DFT results

The recoil ejection of Cu from the surface of clean (110) surface of copper (kick along the outward normal to the Cu atom, which has 7 Cu-Cu bonds to the surface and is outermost, 0.72 nm² cell at 0 K, one trajectory after a recoil of 4.723 eV) was studied in r2SCAN molecular dynamics, where its F_restoring on Cu at t = 154.33 fs equals 0.32 eV/Å.